First-principles data

HSE06 on r2SCAN geometries run on amorphous indium zinc oxide with an atomic In:Zn ratio of 2:1, In atom (bonded to 6 O; 3.72 Å from the defect) at an O vacancy with one H 3.7 Å away (charge -1; as H on metal; the missing O was bonded to 1 In and 2 Zn; the metals nearest to the vacant site are Zn at 1.7 Å, In at 1.8 Å, Zn at 1.8 Å, Zn at 3.0 Å and In at 3.4 Å) (remark: such values missed their lab check, which had only other elements; a learned potential made the glass; it may ionize in a larger cell; metals trap two of the electrons, and in HSE06 such forms are almost never as stable as charge +1) finished: ¹¹⁵In quadrupolar coupling constant C_Q = 200 MHz
rev-vdW-DF2 run on adlayer of atomic Ni on Ni/Si-terminated NiSi(010) (axes b < a < c), slab area 1.16 × 10⁻¹⁴ cm² per cell (remark: not checked against measurements; the surface itself rearranges) finished: average formation energy per adsorbate at a coverage of 3.5 nm⁻², relative to bulk Ni = -0.46 eV, average formation energy per adsorbate at a coverage of 6.9 nm⁻², relative to bulk Ni = -0.34 eV